DFT results

AlBe<sub>4</sub>Co (F-43m) by PBEsol+DMFT => maximum dynamically screened moment of a d shell in the paramagnetic state 0.051 Bohr magnetons, largest instantaneous d-electron local moment 1.295 Bohr magnetons